DFT results

[r²SCAN+U] Sn2SiO4 (C2/c, no. 15): theoretical density = 4.09 g/cm^3, energy relative to competing phases = 54 meV atom⁻¹
[DFT-PBE] LiAl2C2 (P-3m1, no. 164): theoretical density = 2.52 g/cm^3, energy relative to competing phases = 239 meV atom⁻¹, energy of cohesion = 4.71 eV atom⁻¹, total DOS at the Fermi energy = 0.57 per eV per atom